Computed values

Al6As5Sb (space group P3m1) was studied in r2SCAN (remark: doubtful: two programs disagree under PBEsol), where its cell volume per atom equals 23.9 Å³/atom.
Al₅N₂P₂Sb (space group R3m) (+2.25% axial strain along [112̄0] at fixed cross-section) was studied in PET-OMat-S (machine-learned potential) (remark: without LO-TO splitting), where its ω_max(Γ) equals 688 cm-1.
Within PET-OMAD-S (machine-learned potential), CuAgGa2O4 (space group P2/m) is found to have a cell volume per atom of 11.4 Å³/atom.
PbCdAg₂S₂Se₂ (space group Fmm2) (+1.2% shear deformation between [100] and [010]) was studied in MACE-MPA-0 (machine-learned potential), where its lowest zone-centre optic mode frequency (negative when imaginary) equals 32.52 cm-1.
Within r2SCAN, InAuBaGe₂ (space group I4mm) is found to have a resistivity ρ at 300 K of 17.4 uOhm cm.
In₂Ir₂YMg (space group P3̄m1) was studied in SevenNet-0 (machine-learned potential) (remark: doubtful: it relaxed to a cell whose proportions differ from the given one's by over 8%), where its cell volume per atom equals 19.7 Å³/atom.
Within PET-OMAD-S+D3(BJ) (machine-learned potential), TaTe₂H (space group R3m) is found to have a stiffness matrix element C44 of 41.92 GPa and a Poisson's ratio (Voigt–Reuss–Hill average) of 0.193.
GaAlZn₂Ag₂Te₆ (space group P1) (at 3 GPa) was studied in r2SCAN, where its lowest zone-centre optic mode frequency (negative when imaginary) equals 27.59 cm-1.
Within PBEsol, PtCoO2 (space group R-3m) (-1.2% biaxial strain in the (0001) plane) is found to have a cell volume per atom of 9.9 Å³/atom.
Hg₃Zn₂STe₄ (space group Cm) was studied in PBEsol, where its elastic Debye temperature θ_D equals 169.9 K.
Within HSE06, La₂Mg (space group P4/mmm) is found to have an E_f of -0.10 eV/atom.
Within HISS+SOC, ZrHf₃Se₅Te₃ (space group P3m1) (fixed Hf₃TiSe₅Te₃ cell) is found to have a density of states within about 0.4 eV of the Fermi energy of 0.149 states/eV per atom.